At the WC level, HfZrCN (P6̄m2) (superlattice with a 4 + 4 repeat) shows a N(E) within ~0.4 eV of EF of 0.247 states/eV per atom.
According to HSE06@PBE, YLuO3 (P-3m1) (4 + 4 superlattice) has a computed VBM–CBM gap of 5.88 eV.
According to LDA (VWN), a sheet of TaS2 has a N(E) within ~0.2 eV of EF of 0.752 states/eV per atom.
At the GW (G₀W₀@PBE) level, gallium nitride (GaN) shows a computed VBM–CBM gap of 2.62 eV. Measurements on it find a band gap of 3.39 eV (2H, direct).